First-principles data

r²SCAN gives tetragonal Au₃La₂Sr [P4/mmm, no. 123] a wavelength (dip in reflectance) of 410 nm and a reflectance (dip in reflectance) of 21 %.
r²SCAN predicts that trigonal Ni₂YLaP₂ [P3̄m1, no. 164] has a wavelength (dip in reflectance) of 570 nm and a reflectance (dip in reflectance) of 36 %.